{"formula": "Si2Cl6(ads) → SiCl2SiCl3(ads) + Cl(ads) on Ni-terminated δ-Ni2Si(100) (axes b < a < c)", "xc": "r2SCAN+rVV10//rev-vdW-DF2", "remark": "the same calculation in rev-vdW-DF2 missed its lab check; the saddle is mainly another motion than the bond's breaking", "activation barrier from the adsorbed reactant [eV]": 0.32, "energy of the transition state relative to the gas-phase reactant [eV]": -1.02}